Simulation summary

- orthorhombic Al$_{6}$P$_{4}$SbAs in No. 21: GGA-PBEsol (remark: doubtful) static permittivity 11.4